First-principles data

r2SCAN predicts that interstitial O in a-InGaZnO4 at a reduced density of 4.75 g/cm³ (charge 0, as a peroxide ion, with O bonded to Ga at 1.90 Å, Ga at 1.95 Å, and O bonded to Zn at 2.07 Å, In at 2.33 Å) (remark: a learned potential made the glass) has a O-O bond length of 1.503 Å, a highest harmonic wavenumber of the defect's atoms, with the host held of 845 cm-1 and a mean Bader charge of that O of -0.72 e. transition-state theory on ωB97M-V//r2SCAN+rVV10 gives the reaction phenol → OPh* + H* (by O-H scission, opening one of the surface's Si-O bonds) on non-crystalline SiO2 with 4.1 surface OH groups per square nanometer (1.45 nm² cell, gas at 10 Pa) (remark: r2SCAN+rVV10 missed its lab check on sticking probabilities; a lower path may exist; one patch of a glass that a learned potential made; the adsorbed and transition states count from slightly different forms of the surface; the product can fall back, so it assumes a further step that takes 1 s; the slab has a lower form; with estimated vibrations) a log10 of the net rate per site in s⁻¹, ignoring competing reactions (150 °C) of -6.8, a log10 of the net rate per site in s⁻¹, ignoring competing reactions (250 °C) of -5.7, a log10 of the net rate per site in s⁻¹, ignoring competing reactions (350 °C) of -6.3 and a log10 of the net rate per site in s⁻¹, ignoring competing reactions (450 °C) of -7.3.